DFT-PBEsol run on TiSiC2 (R3m), +1.5% biaxial strain in the (0001) plane finished: calculated band gap Eg = 1.27 eV
DFT-HSE06 run on FeSeS (Pmn21) finished: calculated band gap Eg = 1.71 eV